DD-PBE0 on HSE06 geometries run on wurtzite AlN in P63mc, Ga on Al's site next to Zn on Al's site, charge 0, spin 1/2, about Cs symmetry, nucleus: N with 4 Al at 1.89 to 1.90 Å, 2.92 Å from the atom with the most spin, mean of 2 alike finished: ¹⁴N isotropic hyperfine coupling constant = 2.49 MHz, nitrogen-14 anisotropic hyperfine parameter (A∥ − a)/2 = 2.48 MHz, quadrupolar coupling constant CQ for nitrogen-14 = 0.27 MHz, spin-up minus spin-down electron count in the atom's Voronoi cell = 0.043 electrons